Computed values

SnF3 (#15) by r2SCAN+rVV10 → ΔHf -2.65 eV per atom
ordered Cd0.5Zn0.5As (#29) by r2SCAN+rVV10 → net spin moment 0.00 μ_B/atom
Zn10Si9P16Te4 (#82) by r2SCANh → calculated direct gap Eg^dir 1.85 eV, calculated band gap including spin-orbit coupling 1.74 eV, ρ_calc 3.99 g/cc, energy relative to competing phases 37 meV atom⁻¹
Sr3LaBi3 (#161), temperature: 600, bands: hse06, carriers: electrons, doping: 19 by strained cells' levels (r2SCAN, without spin-orbit coupling) → CBM deformation potential E_def 2.4 eV
ZnIn22SnO32 (211) (#111) by PBEsol (remark: perhaps lowered by a distortion) → surface energy γ 0.65 J m⁻²
Re2RuB6 (Cmcm) by r²SCAN → rigidity modulus 268 GPa, elastic modulus 637 GPa
Zr4AsN4Br2 (R-3m) by r2SCAN+D4 → V/N 17.3 Å^3/atom
ScTiH4 (101) (#123) by r²SCAN → WF 3.30 eV
PbHf3O8 (Immm) by a calculation of effective masses (r2SCAN on HSE06's structure, without spin-orbit coupling) → VB1–VB2 splitting at the VBM 0.48 eV
chalcopyrite silver gallium telluride, temperature: 300 by PBEsol → lattice thermal conductivity κl parallel to c at room temperature from Boltzmann transport calculations with the PBEsol functional 2.48 W/m-K [observed: thermal conductivity 1 W/(m K) (chalcopyrite, 300 K)]
PbSn7O16 (#65) by r2SCAN+rVV10 → rigidity modulus 91 GPa, elastic modulus 237 GPa
Fr2Mg2(SO4)3 (#198) by HSE06 → calculated direct gap Eg^dir 7.54 eV, calculated band gap including spin-orbit coupling 7.51 eV, ρ_calc 4.78 g/cc, energy relative to competing phases 0 meV atom⁻¹
In2Se3 (indium(III) selenide) (#5), temperature: 600, bands: hse06, carriers: electrons, doping: 19 by r2SCAN's bands fitted to HSE06's (with spin-orbit coupling) → Eg of the adopted band structure in HSE06 with spin-orbit interaction 1.24 eV
KSr3Ti2Ta2O12 (#115), start: r²SCAN by G0W0 from r2SCAN → hot-electron lifetime at 2 eV (G0W0) 1.5 fs, G0W0 electron inelastic mean free path at 2 eV 0.3 nm, G0W0 electron inelastic mean free path at 5 eV 1.3 nm
CaCu2Ga8 (102) (#139) by r²SCAN → surface energy γ 0.90 J m⁻²
ordered Ge0.25Si0.75 (#115) by a fit to the RPA's screening (on r2SCAN's bands) → inverse range of the dielectric screening 1.24 Å⁻¹